Calculated properties

With r²SCAN+rVV10, we obtain for Rb2Li3Br5 (C2/m) an E_f of -1.8 eV/atom. With r2SCAN, we obtain for Zr2ZnAl3 (P63/mmc) a Bader volume averaged over Zr sites of 17.2 Å3, a Bader volume averaged over Zn sites of 19.6 Å3 and a Bader volume averaged over Al sites of 16.6 Å3.